Computed values

* MgZn₃O₄ in Cm, gap: HSE06, wavelength: 589, thickness: 500: r2SCAN with independent particles and HSE06's gap, where absorption reaches 1 per μm photon energy at which the absorption coefficient reaches 1 μm⁻¹ 3.13 eV
* Cd₈Sn₄Ge₃SiP₁₆ in I-4: r2SCANh formation enthalpy -0.2 eV per atom